Within Stillinger-Weber (force field), Zn₃Se₂Te [P6₃mc] is found to have an isotropic shear modulus μ (Hill approximation) of 32.39 GPa, a Young's modulus (Voigt–Reuss–Hill average) of 85.26 GPa, a C11 of 140.9 GPa, a C12 of 65.53 GPa, a C13 of 46.74 GPa and a C33 of 107.7 GPa.
The (101̄0) facet of ZnTi₂N [P6₃/mmc] (12.9 Å thick film) was studied in r2SCAN+D3(BJ)-ATM, where its density of states within about 0.2 eV of the Fermi energy equals 0.638 states/eV per atom.
Within r²SCAN, a copper atom occupying a nickel lattice site in Ni₄MnSc [F4̄3m] (sublattice concentration 1/16) is found to have a lattice parameter a of 6.739 angstrom, a mean dopant-site bond length (CN = 6) of 2.392 angstrom and a ΔV/V (per-atom volumes) of 0.426 %.
A zirconium atom occupying a tin lattice site in ζ′-SnAu₅ (sublattice concentration 1/4) was studied in optB88-vdW (remark: doubtful: it includes the strain energy of another functional's geometry), where its substitution energy E_sub equals -2.2 eV.
A chromium atom occupying a tin lattice site in Ruddlesden–Popper Sn₂Ba₃O₇ (sublattice concentration 1/4) was studied in GGA-PBEsol, where its theoretical gap between the highest occupied and lowest unoccupied levels equals 0.000 eV.
Within GGA-PBEsol, a fluorine atom occupying an oxygen lattice site (next to 2 Ta) in Ta₂Ba₃NaO₉ [P3̄m1] (sublattice concentration 1/18) is found to have a density of states within about 0.4 eV of the Fermi energy of 0.479 states/eV per atom.
Within PET-OMAD-S (machine-learned potential), the (112̄0) facet of VTi₂WC₄ [R3m] (4.5 Å thick film) is found to have an E_surf of 3.6 J/m2.
ordered Cd₀.₂₅Zn₀.₇₅Se₀.₆₂₅S₀.₁₂₅Te₀.₂₅ [Cm] was studied in Stillinger-Weber (force field), where its transverse sound velocity v_t of the polycrystalline aggregate equals 2.408 km/s and its elastic-constant Debye temperature T_D equals 273.8 K.
A (0001)-oriented slab of CoIr₄ (~11 Å slab cut parallel to the {111} planes of the cubic parent structure) was studied in r²SCAN, where its WF equals 5.5 eV.
Tl₂MoNaF₆ [Fm3̄m] was studied in HSE, where its theoretical largest gap near E_F equals 2.734 eV, its theoretical gap between the highest occupied and lowest unoccupied levels equals 2.734 eV and its highest spin magnetic moment among all atomic sites equals 1.988 Bohr magnetons.
Within HSE, PtCa₂Si [P2₁/m] is found to have a V/N of 25 A^3/atom.
Within HSE, the (112̄0) facet of AuBa₂N [R3̄m] (14.0 Å thick film) is found to have a theoretical energy gap of 1.1 eV.
A sheet of Mo2VSe5Te [Cm] (1 layer) was studied in HSE12s (remark: doubtful: this k-mesh is coarse for a metal), where its electron affinity (EA) equals 5.4 eV.
The (001) facet of AgW₆ [C2/m] (10.5 Å thick film) was studied in optB88-vdW, where its density of states within about 0.2 eV of the Fermi energy equals 0.949 states/eV per atom.
Fr₆H₂BrF₃ [Cm] was studied in GGA-PBEsol (remark: doubtful), where its orientationally averaged effective hole mass (harmonic average) equals 7.099 m_e.
Within HISS, the (010) surface of Ca2PtP [Amm2] (6.4 Å film) is found to have a WF of 3.5 eV.